DFT results

- ordered Ga0.5Al0.5Bi (P3m1), ε_biax = +3% in the (0001) plane, all other strains zero: PBEsol strain energy per atom 16.88 meV/atom, average in-plane normal stress (+ tensile, − compressive) 2.704 GPa
- pyrochlore lanthanum dititanate (Fd-3m), [110] axis strained uniaxially by +1.5%: r2SCAN strain energy per atom 2.036 meV/atom, axial stress under uniaxial loading (tensile positive) 3.552 GPa
- rock-salt NaCl (Fm-3m), +1% uniaxial strain along [001]: PET-MAD-S 1.6 (machine-learned potential) strain energy per atom 0.369 meV/atom, axial stress under uniaxial loading (tensile positive) 0.525 GPa
- In5N2As3 (C2), -1.5% biaxial strain in the (001) plane, other dimensions held: LAK strain energy per atom 6.772 meV/atom, average in-plane normal stress (+ tensile, − compressive) -2.792 GPa
- MoRu3 (Imm2), [001] axis strained uniaxially by +0.75%: PET-OMat-S (machine-learned potential) strain energy per atom 0.887 meV/atom, axial stress under uniaxial loading (tensile positive) 2.594 GPa
- CuPt-type In0.5Ga0.5P, ε_biax = +2% in the (0001) plane, all other strains zero: PBE strain energy per atom 8.651 meV/atom, average in-plane normal stress (+ tensile, − compressive) 2.897 GPa
- PbBaZr2O6 (P4/mmm), [100] axis strained uniaxially by +1%: PBE strain energy per atom 1.154 meV/atom, axial stress under uniaxial loading (tensile positive) 2.487 GPa
- ordered Sn0.5Ge0.5 (Imm2), (100) biaxial strain, ε = +1.2%: GFN1-xTB (tight binding) strain energy per atom 1.372 meV/atom, average in-plane normal stress (+ tensile, − compressive) 0.762 GPa
- α-mercury(II) iodide, (001) biaxial strain, ε = +2.4%: vdW-DF-cx (remark: doubtful: it relaxed to a cell whose proportions differ from the given one's by over 8%) strain energy per atom 1.890 meV/atom, average in-plane normal stress (+ tensile, − compressive) 0.284 GPa
- Mg6N2PSb (P4/mmm), [110] axis strained uniaxially by -2.4%: SevenNet-0 (machine-learned potential) strain energy per atom 2.688 meV/atom, axial stress under uniaxial loading (tensile positive) -2.318 GPa
- L12 Ni3Pt (Pm-3m), (001) biaxial strain, ε = +2.25%: MEAM (force field) strain energy per atom 9.186 meV/atom, average in-plane normal stress (+ tensile, − compressive) 5.333 GPa
- CoPdF4 (Cmmm), (001) biaxial strain, ε = +1%: CHGNet 0.3.0 (machine-learned potential) strain energy per atom 0.554 meV/atom, average in-plane normal stress (+ tensile, − compressive) 0.720 GPa
- zirconium(IV) molybdate, two-dimensional (2D) nanosheet, ΔL/L0 = +3.2% along the in-plane direction orthogonal to a shortest lattice vector, other dimensions clamped: MACE-MPA-0 (machine-learned potential) strain energy per atom 5.160 meV/atom, 2D uniaxial stress σ (positive in tension) 1.851 N/m
- 33R-carborundum (R3m), [0001] axis strained uniaxially by -1.6%: Tersoff (force field) strain energy per atom 4.588 meV/atom, axial stress under uniaxial loading (tensile positive) -9.179 GPa
- SnPtSe4, two-dimensional (2D) nanosheet, uniaxially strained in-plane by +2.4%, normal to a shortest lattice vector: PBE strain energy per atom 4.747 meV/atom, 2D uniaxial stress σ (positive in tension) 1.510 N/m
- elemental antimony, two-dimensional (2D) nanosheet, biaxial in-plane strain ε = +1%: MACE-MPA-0 (machine-learned potential) strain energy per atom 1.683 meV/atom, mean in-plane stress (σxx + σyy)/2 (negative in compression) 0.489 N/m
- Pt3PdSi4 (Pm), ε_biax = +2.4% in the (100) plane, all other strains zero: SevenNet-0 (machine-learned potential) strain energy per atom 18.28 meV/atom, average in-plane normal stress (+ tensile, − compressive) 7.463 GPa
- A15 Ti3Ir, [111] axis strained uniaxially by -1.6%: PET-MAD-S 1.6 (machine-learned potential) strain energy per atom 1.664 meV/atom, axial stress under uniaxial loading (tensile positive) -2.054 GPa
- Co5Ni (P2/m), -0.75% biaxial strain in the (001) plane: PBEsol (remark: doubtful) strain energy per atom 2.068 meV/atom
- Ag3Cu3Al2 (R-3m), (0001) biaxial strain, ε = -2.4%: EAM (force field) strain energy per atom 8.693 meV/atom, average in-plane normal stress (+ tensile, − compressive) -3.895 GPa
- NbS2Cl2 (C2/m), [100] axis strained uniaxially by -0.8%: MACE-MPA-0+D3(BJ) (machine-learned potential) strain energy per atom 0.369 meV/atom, axial stress under uniaxial loading (tensile positive) -0.679 GPa
- GeTaVS6, sheet, +1.5% uniaxial strain in its plane, at right angles to a shortest lattice vector: PET-OMAD-S (machine-learned potential) strain energy per atom -1.888 meV/atom, 2D uniaxial stress σ (positive in tension) 0.126 N/m
- ordered GeS0.5Te0.5 (Cm), (100) biaxial strain, ε = -3%: PBE strain energy per atom 12.02 meV/atom, average in-plane normal stress (+ tensile, − compressive) -2.469 GPa
- Mg2CrMoO8 (Amm2), [100] axis strained uniaxially by -0.75%: PBEsol strain energy per atom 0.238 meV/atom, axial stress under uniaxial loading (tensile positive) -0.588 GPa